First-principles data

DFT-r2SCAN predicts that PdLi$_{2}$F$_{4}$ [P2$_{1}$/c] has a calculated smallest valence-to-conduction band separation at the same k-point of 2.11 eV.
DFT-r2SCAN gives titanium hydride [P6$_{3}$/mmc] a formation enthalpy of -0.49 eV atom⁻¹. Experiment gives TiH2 (γ) a formation enthalpy of -144.4 kJ/mol.